First-principles data

CaRhAl11 (P-1), point defect C_i⁰, vs. pure elements, 26 atoms/cell by PBEsol → E_f 0.35 eV
BaMgBi2O5 (Immm) by WC → volume 14.9 Å3/atom
Ti2Sn (P63/mmc), point defect Ag_Sn, 1/12 substitution by r2SCAN+D3(BJ)+SOC → density of states within about 0.4 eV of the Fermi energy 0.850 states/eV per atom
Ni2AgIn (P-3m1), (10-10)-oriented surface, 10.2-Å-thick slab by PET-OMat-S (machine-learned potential) → surface energy γ 1.17 J/m^2
HfTaVC2 (R3m) by optB86b-vdW → density of states within about 0.4 eV of the Fermi energy 0.449 states/eV per atom
Nb2VSi2 (P4/mbm) by HSE06 → density of states within about 0.4 eV of the Fermi energy 0.446 states/eV per atom
TiW2 (I4/mmm), (101)-oriented surface, 11.9-Å-thick slab by r2SCAN+SOC → density of states within about 0.2 eV of the Fermi energy 0.833 states/eV per atom
Zr3TiS8, point defect V_Zr⁰ in a sheet, calculated in a cell of 36 atoms by MS0 → VBM depth below vacuum 6.73 eV
Y8C3NS4 (R-3m) by SOGGA → density of states within about 0.4 eV of the Fermi energy 0.150 states/eV per atom
CaMnOS (Cmc21), point defect Mn_i⁰, calculated in a cell of 32 atoms by r2SCAN (remark: not the ground state) → computed largest gap near E_F 0.460 eV, computed energy gap between occupied and unoccupied states 0.460 eV
Sr2AgAl (P21/m), (100)-oriented surface, 11.9-Å-thick slab by HSE06 → density of states within about 0.2 eV of the Fermi energy 0.500 states/eV per atom
Ru5Rh2Al7 (P2/m), Co substituting for Rh, 1 in 4 by PBEsol → energy of substitution 1.14 eV
FePb2C6N6 (P-3), nanosheet, 2L by r2SCAN+rVV10 → VBM depth below vacuum 4.57 eV
La2CuSi (R3m), (11-20)-oriented surface, 8.4-Å-thick slab by HSE06 → computed electronic band gap 0.00 eV
In3GaP4 (R3m), point defect Sb_P (site 4 of 8), 1/24 substitution by r2SCAN → energy of substitution 0.80 eV
Cu3NiTe4 (P-43m) by PBEsol → volume 22.3 Å3/atom
MgC2 (P42/mnm), (110)-oriented surface, 13.9-Å-thick slab by r2SCAN → surface energy γ 0.80 J/m^2
MgAuCu2 (I4/mmm), Pd substituting for Au, 20% Pd by PBEsol → density of states within about 0.4 eV of the Fermi energy 0.302 states/eV per atom
Ga5NPAs3 (Imm2), (010)-oriented surface, 7.6-Å-thick slab by PBEsol → electron affinity (EA) 4.61 eV
Pb2SnSSe2 (Imm2) by HSE06 → computed minimum direct band gap 0.326 eV
Sc3Ir2Ga3 (P31m), Hf substituting for Sc, 1 in 9 by HSE06 → energy of substitution -0.03 eV
InNiO3 (R3c), (11-20)-oriented surface, 5.2-Å-thick slab by PBEsol → net magnetic moment μ 0.20 μB/atom
Cs2Y2S3Te (P3m1), neutral S vacancy (site 1 of 3), 32-atom cell by r2SCAN → average outward relaxation of the first-neighbor shell around the defect 0.035 Å, largest displacement magnitude among host-lattice atoms 0.035 Å
Bi2InS4I (C2/m), (010)-oriented surface, 9.8-Å-thick slab by r2SCAN → surface energy γ 0.39 J/m^2